Calculated properties

r2SCAN meta-GGA run on 4H-SiC (P63mc), Ti on Si's site next to interstitial C, 4H polytype, charge 0, Cs symmetry, local vibrational mode: the highest of 3, mainly a stretch of C-C finished: harmonic wavenumber = 1559 cm-1, harmonic wavenumber (¹³C in place of ¹²C at the defect's C) = 1525 cm-1, harmonic wavenumber (¹³C in place of ¹²C at a C 1.34 Å from the defect's C) = 1535 cm-1
r2SCAN+rVV10 run on Si(100)-(2×1), with one NH2 and one H on each dimer, and every NH2 on the same side of the row, band of the Si-N stretch of NH2 bonded to Si (mixed with the motion of the slab's own bonds; 2 modes per cell) at the reacting site before the step N-H* + HfCl4 → N-HfCl3* + HCl, 1.2 nm² cell finished: harmonic wavenumber (intensity-weighted mean) = 811 cm-1, harmonic wavenumber with D in place of H = 768 cm-1
rev-vdW-DF2 run on hydroxylated (111) facet of bixbyite-structured In2O3 with 3.4 bridged OH groups/nm², band of the bend of OH bonded to two In (one mode per cell) at the reacting site before the step O-H* + HfCl4 → O-HfCl3* + HCl, in-plane cell area of 1.8 nm² (remark: such values missed their lab check in r2SCAN+rVV10) finished: harmonic wavenumber = 744 cm-1
r2SCAN+rVV10 run on AlN(10-10), with one F on each top Al and one H on each top N, band of the bend of NH bonded to three Al (12 modes per cell), 0.9 nm² cell finished: harmonic wavenumber (intensity-weighted mean) = 938 cm-1, harmonic wavenumber with D in place of H = 723 cm-1
ωB97X-D3(BJ) run on gaseous ZrHF⁻, doublet, anion of: fluorohydridozirconium finished: harmonic wavenumber (mode 1 of 3 in ascending order) = 277 cm-1, harmonic wavenumber (mode 2 of 3 in ascending order) = 577 cm-1, harmonic wavenumber (mode 3 of 3 in ascending order) = 1423 cm-1
r2SCAN meta-GGA run on α-quartz SiO2 (P3221), C on O's site next to C on Si's site, charge +1, C1 symmetry, local vibrational mode: the 3rd highest of 3 (remark: its lab check passed, but had no case like this; may lie within the host's longitudinal optical band) finished: harmonic wavenumber = 1279 cm-1, harmonic wavenumber (¹³C in place of ¹²C at both of the defect's C) = 1259 cm-1, harmonic wavenumber (¹⁸O in place of ¹⁶O at an O 1.35 Å from the defect's C) = 1253 cm-1
PBEsol at r2SCAN's lattice run on β-Ga2O3, carbon-carbon pair (C_O–C_O), charge -2, at a 3-fold site of O, Ci but nearly C2h symmetry, local vibrational mode: the highest of 3, shared by the defect's C and C (remark: its lab check passed, but had no case like this) finished: harmonic wavenumber = 928 cm-1
ωB97X-D3(BJ) run on gaseous La(SH)⁻, doublet, anion of: (sulfanyl)lanthanum finished: harmonic wavenumber (mode 1 of 3 in ascending order) = 270 cm-1, harmonic wavenumber (mode 2 of 3 in ascending order) = 379 cm-1, harmonic wavenumber (mode 3 of 3 in ascending order) = 2660 cm-1
PBEsol at r2SCAN's lattice run on α-GaN, nitrogen self-interstitial (N_i), charge 0, Cs symmetry, local vibrational mode: the 3rd highest of 4, in a phonon gap (remark: its lab check passed, but had no case like this) finished: harmonic wavenumber = 438 cm-1
r2SCAN+rVV10 run on α-Al2O3(0001) (hydroxylated, bridging OH: 15.3 nm⁻²), band of the bend of OH bonded to two Al (the highest in wavenumber of 3 such; one mode per cell) at the reacting site after the step O-H* + SiMe3(NMe2) → O-SiMe3* + HNMe2, in-plane cell area of 1.4 nm² (remark: such values missed their lab check in r2SCAN+rVV10; the product may have lower forms) finished: harmonic wavenumber = 1071 cm-1, harmonic wavenumber with D in place of H = 788 cm-1
r2SCAN meta-GGA run on 2H-WSe2, nitrogen-hydrogen pair (N_Se–H_i), 2H polytype, at the measured lattice, charge 0, C3v symmetry, local vibrational mode: the 3rd highest of 5 finished: harmonic wavenumber = 592 cm-1, harmonic wavenumber (D in place of the defect's H) = 574 cm-1, harmonic wavenumber (¹⁵N in place of ¹⁴N at the defect's N) = 575 cm-1
rev-vdW-DF2 run on amorphous HfO2 slab bearing 6.7 OH per square nanometer of surface, band of the Hf-O stretch of OH bonded to Hf (3 modes per cell), in-plane cell area of 1.2 nm² (remark: such values missed their lab check in r2SCAN+rVV10; one small patch, and a learned potential made the glass) finished: harmonic wavenumber (intensity-weighted mean) = 535 cm-1